First-principles data

r²SCAN+rVV10 gives a W atom (in Cl5W; bonded to 5 Cl, and to O of the surface) of reacted WCl6 (split into Cl5OW (with O from the slab, on Al) and Cl (on Al)) on bare α-Al2O3(0001) (coverage 0.73 per nm²) (remark: other products may be lower) a minimum bond distance r_min(W–Cl) of 2.23 Å, a W-Cl bond length (max) of 2.87 Å, a tungsten–oxygen bond distance to the surface of 1.67 Å and a vertical distance above the highest heavy atom of the adsorbate-free surface of 3.8 Å.